DFT results

At the r2SCAN meta-GGA level, Ta6MnFe17Ga8 (space group I4mm, tetragonal) shows a bulk elastic modulus of 156 GPa. At the r2SCAN meta-GGA level, Ti2Ta2PtC3 (space group P63/mmc, hexagonal) shows a theoretical density of 11.71 g/cm^3, an energy above the convex hull of competing phases of 66 meV atom⁻¹, an atomisation energy per atom of 7.57 eV per atom and an electronic DOS g(E_F) of 0.32 per eV per atom. At the r²SCAN's bands fitted to HSE06's (with spin-orbit coupling) level, BaSe2 (barium diselenide) (space group C2/c, monoclinic) (temperature: 600, bands: hse06, doping: 19) shows a band gap (+) or band overlap (−) of the band structure used, in HSE06 with SOC of 1.58 eV. At the r²SCAN+rVV10 level, Rb2NaCaBiSe (102) (space group P4/nmm, tetragonal) shows a specific surface energy of 0.4 J m-2. According to DFT (PBEsol), GaHf2TaO8 (103) (space group I-42m, tetragonal) has a specific surface energy of 1.4 J m-2. According to r²SCAN, with independent particles, Mo2Os2N (space group P-6m2, hexagonal) has a 365 nm k value of the film of 3.97 and a thin-film refractive index (n) at λ = 365 nm of 4.15. According to HSE06+D3, TmLuO3 (space group R-3, rhombohedral) has a heat of formation of -3.8 eV per atom. At the r2SCAN meta-GGA level, Be3GeP2S2 (space group P-4m2, tetragonal) (temperature: 300) shows a r2SCAN Boltzmann-transport lattice thermal conductivity κ_l along the best-conducting direction at 300 K of 67.93 W/m-K, an isotopically pure average lattice thermal conductivity at 300 K (r2SCAN, BTE) of 59.76 W/m-K, a four-phonon scattering rate of heat-carrying phonons normalized to their total rate at 300 K (Boltzmann equation, r2SCAN functional) of 4.1 %, a Λ_50 at 300 K (phonon BTE, r2SCAN) of 135.3 nm, a κ_lat along the a axis at 300 K from the phonon Boltzmann equation in r2SCAN of 67.93 W/m-K and a lattice thermal conductivity along the b axis at 300 K (BTE, r2SCAN) of 67.93 W/m-K.